* HfV2O6 (Pbcn), bands: r2scan: r2SCAN frontier d-band width W 1.60 eV, t_max (frontier d bands) 0.332 eV, energy spread of the frontier d-orbital levels 0.48 eV
* ZrAgZn (P63/mmc, No. 194): r2SCAN net magnetic moment μ 0.00 Bohr magnetons per atom